First-principles data

Crystal & Case & Theory & Remark & S 2p core-level binding energy shift relative to substitutional S on the O site in charge state 0 [eV] & Initial-state component of the S 2p XPS chemical shift, referenced to sulfur substituting for oxygen in the 0 charge state [eV] & Final-state contribution to the S 2p core-level shift relative to S on the O site in charge state 0 [eV] \\
\hline
monoclinic HfO2 & nearest-neighbor S_O–S_O pair, charge +2, on the O site with 3 Hf at 2.04 to 2.14 Å, atom: S with 1 S at 2.07 Å, 4 Hf at 2.42 to 3.21 Å and 2 O at 2.63 to 2.67 Å, part of the defect & r²SCAN ΔSCF & such values missed their lab check, which had only other elements & 2.66 & 2.78 & -0.12 \\